Calculated properties

According to B3LYP-D4/C-PCM, the second transition state in the aqueous cleavage of the Si-Si bond of Si(OH)3-SiH3 (a cluster model of silicon) by F⁻ (4 further explicit waters, etchant at 1 mol/L, associative path; at this point: Si-Si breaks) has a Si–Si distance to the leaving group of 3.165 angstrom and an imaginary frequency magnitude of 135 1/cm.
At the B3LYP-D4/C-PCM level, the first transition state in the aqueous cleavage of the Si-Si bond of Si(OH)3-SiH2OH (a cluster model of silicon) by water (3 further explicit waters, in pure water, associative path; at this point: Si-O forms and 2 H transfers) shows a Si–Si distance to the leaving group of 2.354 angstrom, an imaginary frequency magnitude of 635 1/cm, an incipient Si–O bond length of 1.826 angstrom and an angle between the incoming and leaving groups at the reaction center of 90 degrees.